First-principles data

When InScTe<sub>2</sub> (R-3m) is calculated with r²SCAN (remark: without scattering by electrons), the r2SCAN-BTE κ<sub>l</sub> ∥ a at 300 K is 1.14 W/m·K, the component of the lattice thermal conductivity tensor along b at 300 K (DFT-r2SCAN, BTE) is 1.14 W/m·K, the κ<sub>ph</sub> ∥ c (300 K, BTE, r2SCAN) is 0.63 W/m·K, the isotope-pure κ<sub>ph</sub> at T = 300 K, averaged over directions (BTE, r2SCAN) is 0.97 W/m·K and the maximum directional lattice thermal conductivity at 300 K from the Boltzmann transport equation with r2SCAN is 1.14 W/m·K. When Pt2InSe3 (P-3m1) is calculated with r²SCAN (remark: without scattering by electrons; metallic, and in good metals electrons carry most of the heat; the lattice part leaves out scattering by electrons, so may be too high), the r2SCAN-BTE κ<sub>l</sub> ∥ a at 300 K is 3.03 W/m·K, the component of the lattice thermal conductivity tensor along b at 300 K (DFT-r2SCAN, BTE) is 3.03 W/m·K, the κ<sub>ph</sub> ∥ c (300 K, BTE, r2SCAN) is 0.93 W/m·K, the isotope-pure κ<sub>ph</sub> at T = 300 K, averaged over directions (BTE, r2SCAN) is 2.37 W/m·K and the maximum directional lattice thermal conductivity at 300 K from the Boltzmann transport equation with r2SCAN is 3.03 W/m·K.